DFT results

interstitial H in non-crystalline In-W oxide of metal ratio In:W = 5:1, simulation cell of 165 atoms, sample ID 1 by DD-PBE0 + transition-state theory with r2SCAN prefactors (remark: a learned potential made the glass; the activation energy is too high, to judge by measurements on In-Ga-Zn oxides) -> log₁₀(D / cm² s⁻¹) in charge state +1 at 100 °C -19.1, log₁₀(D / cm² s⁻¹) in charge state +1 at 200 °C -15.4, log₁₀(D / cm² s⁻¹) in charge state +1 at 300 °C -12.9, log₁₀(D / cm² s⁻¹) in charge state +1 at 400 °C -11.2
interstitial H in amorphous In-Ga-Zn-O with an In:Ga:Zn atomic ratio of 1:1:4, simulation cell of 156 atoms, sample ID 1 by r2SCAN + transition-state theory (remark: a learned potential made the glass; the activation energy is too high, to judge by measurements) -> log₁₀(D / cm² s⁻¹) in charge state +1 at 100 °C -14.9, log₁₀(D / cm² s⁻¹) in charge state +1 at 200 °C -12.1, log₁₀(D / cm² s⁻¹) in charge state +1 at 300 °C -10.3
interstitial H in amorphous InGaZnO4 of low density (4.75 g/cm³), 168-atom sample no. 4 by HISS + transition-state theory with r2SCAN prefactors (remark: a learned potential made the glass; the activation energy is too high, to judge by measurements) -> log10 of the effective defect diffusivity in cm²/s at 100 °C, Fermi level at the conduction band minimum, including trapping at charge -1 -17.2, log10 of the effective defect diffusivity in cm²/s at 200 °C, Fermi level at the conduction band minimum, including trapping at charge -1 -14.0, log10 of the effective defect diffusivity in cm²/s at 300 °C, Fermi level at the conduction band minimum, including trapping at charge -1 -11.9, log10 of the effective defect diffusivity in cm²/s at 400 °C, Fermi level at the conduction band minimum, including trapping at charge -1 -10.5